DFT results

Task: estimate the r2SCAN+SOC result for the (101) surface of LaPd4In2 [I4/mmm] (4.4 Å film).
Answer: surface energy 1.10 J/m²

Task: estimate the DFT (LDA) result for the (101) surface of Ni3InAl2 [P4/mmm] (11.1 Å film) (remark: doubtful: it includes the strain energy of another functional's geometry).
Answer: surface energy 2.12 J/m²